monoclinic La$_4$PtAu$_3$Ge$_8$ (#8) was studied in r²SCAN, where its E$_{mix}$ (ref. LaPtGe$_2$ and LaAuGe$_2$, both Cmcm) equals -3.181 meV atom⁻¹.